Computed values

According to revPBE, tetragonal Ba3ZrHf2O9 (P4/mmm, No. 123) (remark: doubtful) has a harmonic mean of the directional hole effective masses of 1.176 m_e. According to DFT (LDA), monoclinic InSc3Al2N6 (Cm, No. 8) has a harmonic mean of the directional hole effective masses of 0.502 m_e. At the TASK level, tetragonal ordered Ga0.5Al0.5P (P-4m2, No. 115) (+0.5% biaxial strain in the (001) plane) shows a harmonic mean of the directional hole effective masses of 0.312 m_e. According to DFT-PBEsol, β-NaS (P6_3/mmc, No. 194) (remark: doubtful) has a harmonic mean of the directional hole effective masses of 0.901 m_e.